We ran r2SCAN+rVV10 on InSb2Te (space group C2/m) and found that its ε′(633 nm) is -21 and its optical dielectric constant (imaginary part, 633 nm) is 31.